Computed values

* rhombohedral AlLaO3 (space group R-3c, no. 167), Si-Hf pair (Si_Al–Hf_Al), defect charge +2, C1 point symmetry: HSE06 at r2SCAN's lattice average Si–O bond length over 6 bonds to the defect Si 1.805 angstrom